Within transition-state theory on r2SCAN+rVV10 with PBEsol's prefactor, an individual Mn adatom at the Pt(111) B-step with triangular microfacets (remark: this method missed its lab check on barriers; the slab's magnetism may be an artefact) is found to have an adatom jump rate per path on the terrace at 25 °C of 3.7e+09 s⁻¹, an adatom jump rate per path on the terrace at 100 °C of 1.4e+10 s⁻¹ and an adatom jump rate per path on the terrace at 250 °C of 6.1e+10 s⁻¹.